{"compound": "trigonal SiTe2(01-11) deposited on PbFCl-type CaHBr(001)", "method": "r²SCAN+rVV10", "remark": "this method failed a lab check: work of separation", "work of separation W_sep [J/m2]": 0.24}
{"compound": "I-42m Cu2ZnGeS4(001) on Cm AlGa3N4(010) [wurtzite (11-20)]", "method": "r²SCAN+rVV10", "work of separation W_sep [J/m2]": 1.26, "d_min (film–substrate) [Å]": 1.94, "interface dipole [eV]": -0.57}
{"compound": "orthorhombic BaPdS2(010) deposited on monoclinic SrNb2O6(101)", "method": "r²SCAN+rVV10", "work of separation W_sep [J/m2]": 0.78, "d_min (film–substrate) [Å]": 2.63, "interface dipole [eV]": -1.31}
{"compound": "fluorite-type NiSi2(111) deposited on cubic Xe(111)", "method": "r²SCAN+rVV10", "remark": "this method failed a lab check: work of separation", "work of separation W_sep [J/m2]": 0.18}
{"compound": "CrB-type TaB(010) deposited on rhombohedral Bi2Te2S(0001)", "method": "r²SCAN+rVV10", "remark": "this method failed a lab check: work of separation", "work of separation W_sep [J/m2]": 2.63}
{"compound": "hexagonal Ti2InN(0001) deposited on fcc Au(111)", "method": "r²SCAN+rVV10", "work of separation W_sep [J/m2]": 4.24, "d_min (film–substrate) [Å]": 2.60, "ΔΦ (Ti2InN relative to Au) [eV]": -0.41}
{"compound": "orthorhombic CuTe(001) deposited on orthorhombic InGaN2(010) [wurtzite (10-10)]", "method": "r²SCAN+rVV10", "remark": "this method failed a lab check: work of separation", "work of separation W_sep [J/m2]": 0.54}
{"compound": "Pmmn Ag3Sn(100) on P42/nmc HfO2(101)", "method": "r²SCAN+rVV10", "remark": "this method failed a lab check: work of separation", "work of separation W_sep [J/m2]": 0.70}
{"compound": "I4/mmm HfH2(101) on Pa-3 SrN2O6(100)", "method": "r²SCAN+rVV10", "remark": "this method failed a lab check: work of separation", "work of separation W_sep [J/m2]": 3.51}
{"compound": "cubic SrPd2(100) deposited on monoclinic InGa3N4(010) [wurtzite (11-20)]", "method": "r²SCAN+rVV10", "remark": "this method failed a lab check: work of separation", "work of separation W_sep [J/m2]": 2.07}
{"compound": "R-3m RbLuO2(10-14) on C2/c MgGeO3(11-1)", "method": "r²SCAN+rVV10", "work of separation W_sep [J/m2]": 1.78, "d_min (film–substrate) [Å]": 1.79, "interface dipole [eV]": -3.31}
{"compound": "tetragonal TiAl(001) deposited on orthorhombic PtSi(011)", "method": "r²SCAN+rVV10", "work of separation W_sep [J/m2]": 3.81, "d_min (film–substrate) [Å]": 2.39, "ΔΦ (TiAl relative to PtSi) [eV]": -0.30}